4H-silicon carbide, pair made of Sc incorporated on the Si sublattice and vanadium incorporated on the Si sublattice, 4H polytype, charge -1, spin 1/2, on the quasi-cubic site of Si and the quasi-cubic site of Si, about C1 symmetry, nucleus: V with 4 C at 1.88 to 2.00 Å, part of the defect and with the most spin
functional: r2SCAN on HSE06 geometries
remark: not checked against measurements
quadrupole coupling constant e²qQ/h for ⁵¹V: -3.82 MHz